First-principles data

| formula | space group | case | functional | remark | log10 of the diffusion coefficient in m²/s at 100 °C | log10 of the diffusion coefficient in m²/s at 400 °C | log10 of the diffusion coefficient in m²/s at 800 °C | Arrhenius activation energy E_a of diffusion at 400 °C [eV] | common logarithm of the diffusion frequency factor D₀ in m²/s at 400 °C |
|---|---|---|---|---|---|---|---|---|---|
| ZrB₂ (zirconium diboride) | P6/mmm | diffusion of interstitial H, no tunneling, in the slowest direction, along [001] | PBEsol + harmonic transition-state theory on rescaled r2SCAN geometries and vibrations | not checked against measurements | -21.5 | -14.6 | -11.3 | 1.16 | -5.9 |
| Ni₂Al₃ | P3̄m1 | diffusion of interstitial H, no tunneling, in the fastest direction, nearly isotropic | r2SCAN + harmonic transition-state theory | not checked against measurements | -14.4 | -10.6 | -8.9 | 0.64 | -5.9 |